## bare TiSi₂(001) (C54 phase) vs OH-terminated amorphous SiO₂ (4.1 groups/nm²), initial uptake of MoCl5 after the inhibitor bis(dimethylamino)dimethylsilane (100 Pa; a full layer wherever it stays), P_prec = 10 Pa
transition-state theory on optB88-vdW//r2SCAN+rVV10 (no better than guessing on published processes) results
remark: r2SCAN+rVV10 missed its lab check on sticking probabilities; first steps on ideal surfaces, not a film's selectivity; one patch of a glass that a learned potential made; the slab has a lower form; this approach missed its lab check on selectivity
log10 of the uptake rate on TiSi2(001) over that on SiO2 (250 °C): 6.6